Simulation summary

When chalcopyrite copper indium sulfide(110) surface (thickness t = 7.9 Å) is calculated with WC, the surface energy γ is 0.55 J m-2.

We ran DFT (PBE) on a neutral magnesium vacancy in karrooite (magnesium dititanate) [Cmcm] (48-atom supercell, referenced to the pure elements) and found that its defect formation energy is 8.92 eV.

We ran DFT (PBEsol) on Cd2SSe(11-20) surface [P3m1] (thickness t = 8.4 Å) and found that its ionization potential (IP) is 5.97 eV.

We ran PBE+D3(BJ) on Na2LiN3O6 [Imm2] and found that its average electron effective mass is 4.46 m0.

We ran DFT (PBEsol) on YLuO3 [R3c] and found that its average electron effective mass is 0.43 m0.

When chlorine substituting for nitrogen (site 2 of 4) in Hf5ZrN6 [P2/m] (site fraction 1/12) is calculated with RPBE (remark: doubtful: it includes the strain energy of another functional's geometry), the substitution energy E_sub is 5.23 eV.

When a sheet of TaS2 [R-3m] (1 layer) is calculated with optB88-vdW, the cleaving energy is 0.51 J m-2.

When neutral sulfur on the selenium site (site 1 of 2) in Pt3Se4S2 [R3] (36-atom supercell, referenced to the pure elements) is calculated with DFT (PBE) (remark: doubtful: it includes the strain energy of another functional's geometry), the defect formation energy is -0.10 eV.

When a neutral B vacancy in antifluorite Be2B [Fm-3m] (48-atom cell, Be-rich) is calculated with PET-OMAD-S (machine-learned potential), the defect formation energy is 0.69 eV.

When dhcp cobalt(10-10) surface (thickness t = 8.6 Å) is calculated with DFT (r2SCAN) (remark: doubtful: it includes the strain energy of another functional's geometry), the surface energy γ is 2.42 J m-2. Measurements on Co (phase not stated) find a mean surface energy of 2.282 J/m² (high temperature, printed temperature unit doubtful).

When WGeSi(100) surface [Cmmm] (thickness t = 4.7 Å) is calculated with DFT (r2SCAN), the work function is 4.87 eV.

We ran PBE0 on potassium hexachloroniobate(V) [P21] and found that its calculated largest eigenvalue gap in the neighborhood of the Fermi level is 4.111 eV and its calculated energy gap between occupied and unoccupied states is 4.111 eV.